1. zinc-blende BeS, Li_Be: the study of a defect (r²SCAN, against HSE06's band edges, with one trapped carrier's self-interaction removed) formation energy of the dopant with the Fermi level at midgap 0.31 eV
2. pyrite-type PtN2, Ir_Pt: the study of a defect (r²SCAN, against HSE06's band edges) formation energy of the dopant with the Fermi level at midgap -0.40 eV
3. monoclinic ordered AgGaSe0.5S1.5 (No. 5), Zn_Ga: the study of a defect (r²SCAN, against HSE06's band edges) formation energy of the dopant with the Fermi level at midgap 0.29 eV
4. Aurivillius-phase SrBi2Ta2O9 (No. 36), Zr_Ta: the study of a defect (r²SCAN, against HSE06's band edges) formation energy of the dopant with the Fermi level at midgap 0.21 eV
5. tetragonal ordered Ba0.75Sr0.25TiO3 (No. 107), Al_Ti: the study of a defect (r²SCAN, against HSE06's band edges) formation energy of the dopant with the Fermi level at midgap 0.27 eV
6. cubic ordered ZnSe0.875S0.125 (No. 216), Li_Zn: the study of a defect (r²SCAN, against HSE06's band edges) formation energy of the dopant with the Fermi level at midgap -0.12 eV
7. C (Fd-3m), B on C's site: the study of a defect (r²SCAN, against HSE06's band edges) formation energy of the dopant with the Fermi level at midgap -0.51 eV
8. Cd2ZnS3 (Imm2), Na on Cd's site: the study of a defect (r²SCAN, against HSE06's band edges, with one trapped carrier's self-interaction removed) formation energy of the dopant with the Fermi level at midgap 0.52 eV
9. 2H-SiC (P63mc), B on Si's site: the study of a defect (r²SCAN, against HSE06's band edges) formation energy of the dopant with the Fermi level at midgap 1.35 eV
10. ilmenite-type MgSnO3, Li_Mg: the study of a defect (r²SCAN, against HSE06's band edges, with one trapped carrier's self-interaction removed) formation energy of the dopant with the Fermi level at midgap 1.18 eV
11. monoclinic TiSi2O6 (No. 15), B_Si: the study of a defect (r²SCAN, against HSE06's band edges) formation energy of the dopant with the Fermi level at midgap 1.10 eV